DFT results

We ran HSE06 with spin–orbit coupling on the AlAs0.0625Sb0.9375/Al0.625Ga0.375As0.125Sb0.875 heterojunction on a (001) GaSb substrate and found that its electron barrier from the first layer into the second is -0.012 eV, its hole barrier from the first layer into the second is -0.165 eV, its calculated first layer's gap is 1.502 eV and its calculated second layer's gap is 1.325 eV. When the CaHfO3/LaGa0.25Sc0.75O3 heterojunction on a (001) CaHfO3 substrate is calculated with a dielectric-dependent hybrid with spin–orbit coupling (remark: this method failed a lab check: barrier for electrons), the electron barrier from the first layer into the second is 0.137 eV.